Crystal  Symmetry  System  Theory  Remark  Isotropic component of the ¹⁷⁷Hf hyperfine tensor [MHz]  ¹⁷⁷Hf anisotropic hyperfine parameter b (A∥ = a + 2b) [MHz]
monoclinic HfO2  P21/c, No. 14  Ta at an interstitial site (Ta(i)), charge -2, spin 1/2, about C1 symmetry, nucleus: Hf with 7 O at 2.04 to 2.28 Å, 3.5 Å from the atom with the most spin  DD-PBE0 on HSE06 geometries  hardly checked against measurements for such a metal; this charge is never the stable one; the orbital term is left out, and may be large; the isotropic part lacks core polarization  -9.12  -0.55